- orthorhombic NdZn3 [Pnma]: r2SCAN energy below which phonons contribute half of the electrical resistivity at 77 K 9.3 meV
- tetragonal La2O5Pd2 [P4_2/m]: HSE06 clamped-ion dielectric permittivity ε(∞) 5.54, refractive index 2.35, refractive index anisotropy (Δn) 0.260, electronic zero-frequency reflectivity R(0) 0.163, α_el 18.2 Å³ per formula unit
- tetragonal GaN4PZn2 [I-4]: r2SCAN ω_max 971 cm^-1, highest longitudinal-optic mode frequency at the Brillouin zone centre 971 cm^-1, arithmetic mean of the phonon frequencies 462 cm^-1, Θ_D from the first moment of the phonon DOS 886 K, maximum phonon gap width Δω_max 129 cm^-1, ZPVE 85.9 meV/atom
- orthorhombic Cu2MgS2Se2Si [Fmm2], holes: r2SCAN + SOC thermoelectric power (TEP) at 600 K with doping of 1e+18 per cubic centimetre 731 μV/K, thermoelectric power (TEP) at 600 K with doping of 1e+19 per cubic centimetre 533 μV/K, thermoelectric power (TEP) at 600 K with doping of 1e+20 per cubic centimetre 341 μV/K, thermoelectric power (TEP) at 600 K with doping of 1e+21 per cubic centimetre 176 μV/K
- monoclinic Pt3Si, for T = 600 K: r2SCAN upper cut-off frequency enclosing 50% of the integrated spectral thermal conductivity κ(ω) for 100 nm grains 55 cm^-1, upper cut-off frequency enclosing 90% of the integrated spectral thermal conductivity κ(ω) for 100 nm grains 131 cm^-1
- rhombohedral B2O6SnZn [R-3]: r2SCAN mean on-site interatomic force constant (IFC) for Zn 120 N/m, mean on-site interatomic force constant (IFC) for Sn 423 N/m, mean on-site interatomic force constant (IFC) for B 623 N/m, mean on-site interatomic force constant (IFC) for O 348 N/m
- trigonal CuS2Sc [P3m1]: r2SCAN (remark: signs depend on the cell's orientation) ionic contribution to the Pockels coefficient r33 -0.54 pm/V, ionic contribution to the Pockels coefficient r51 -0.32 pm/V, ionic contribution to the Pockels coefficient r22 0.58 pm/V, ionic contribution to the Pockels coefficient r13 -0.94 pm/V
- orthorhombic MgP2Si [Pna2_1]: r2SCAN static k value 10.1
- FeAlF5 [Immm]: r2SCAN+U closest Al–F contact distance 1.78 Å, closest Fe–F contact distance 1.95 Å
- hexagonal Cu4LaNi [P-6m2]: r2SCAN relative increase in electrical resistivity with temperature at room temperature 0.35 % per K, electrical resistivity at 77 K 4.0 μΩ·cm, ρ_wire (8 nm, 300 K, best of three axes) 21 μΩ·cm, current-weighted electron mean free path at room temperature 7.1 nm, transport relaxation time τ_tr (Drude model, 300 K) 14 fs, κ_el at room temperature from the Wiedemann–Franz relation 34 W/m-K
- orthorhombic BeHg2Te3 [Cmc2_1]: r2SCAN + SOC (remark: The undoped crystal's own electrons and holes change the coefficient by 10 μV/K or more up to 10¹⁸ per cm³ at 900 K, and the second set's often at heavier doping and lower temperature too. Those values hang on the gap, and on giving electrons and holes the same relaxation time. r2SCAN usually makes a gap too narrow. HSE06 gives these bands a gap of 0.93 eV) intrinsic Seebeck coefficient along the a axis at room temperature -420 μV/K, intrinsic Seebeck coefficient along the a axis at 600 K -292 μV/K, intrinsic Seebeck coefficient along the a axis at 900 K -233 μV/K, intrinsic b-axis thermopower at room temperature -643 μV/K, intrinsic b-axis thermopower at 600 K -369 μV/K, intrinsic b-axis thermopower at 900 K -278 μV/K
- monoclinic Ca5MgSe6 [C2/m], electrons: HSE06 + SOC maximum power factor per unit relaxation time (PF/τ) at room temperature 10 ×10¹⁰ W/(m K² s), maximum power factor per unit relaxation time (PF/τ) at 600 K 28 ×10¹⁰ W/(m K² s), maximum power factor per unit relaxation time (PF/τ) at 900 K 48 ×10¹⁰ W/(m K² s)